Ni solute at the Rh Σ5(210)[001] STGB (fcc), taking the place of rhodium atoms, 3.1 solute atoms per square nanometre by DFT-r2SCAN → shortest Ni-Rh distance 2.32 Å, Bader charge of the Ni solute 0.18 e, expansion normal to the boundary, relative to the clean one -0.13 Å